H$_{O}$ (1-fold site) in macedonite (PTO) (substitution level 1/18) was studied in HSE (remark: doubtful: it relaxed to a cell whose proportions differ from the given one's by over 8%), where its computed maximum bandgap in the neighbourhood of the Fermi energy equals 1.665 eV, its computed energy gap between occupied and unoccupied states equals 1.665 eV, its total magnetic moment per cell equals 1 Bohr magnetons and its max. atomic spin moment m$_{s}$ equals 0.704 Bohr magnetons.

Within HSE, a slab cut parallel to the (100) plane of strontium trisulfide (≈13 Å thick, S → O substitution at the outermost S sites) (remark: doubtful: the cells may differ in a second way, such as a distortion that only some of them made, so their differences needn't come from the stated change) is found to have a computed bandgap of 2.79 eV.

A sheet of TeSe2 [C2] (2 layers) was studied in rVV10, where its average electron effective mass equals 0.36 m₀.

Within MACE-MPA-0 (machine-learned potential), monoclinic Zr$_{3}$Pt$_{2}$Ni intermetallic [P2$_{1}$/m, #11] is found to have an E$_{form}$ of -0.86 eV/atom.

RhSb3Se6S2 [C2/m] was studied in r²SCAN+D3(BJ), where its average volume per atom equals 24.2 A^3/atom.

rhombohedral ordered SrZn$_{0.75}$Hg$_{0.25}$O$_{2}$ [R-3m, #166] was studied in HSE, where its computed bandgap equals 3.86 eV.

Within r²SCAN, a rhombohedral ordered Cd$_{0.8}$Hg$_{0.2}$S$_{0.6}$Se$_{0.4}$(010) slab [R3m, #160] (4.2 Å slab) is found to have an EA of 3.85 eV.

Va$_{Al}^{0}$ (site 1 of 3) in tetragonal Co$_{4}$PtAl$_{5}$ intermetallic [P4/mmm, #123] (40 atoms per supercell) was studied in GGA-PBEsol, where its electronic density of states near the Fermi level (within about 0.4 eV) equals 0.489 states/eV per atom.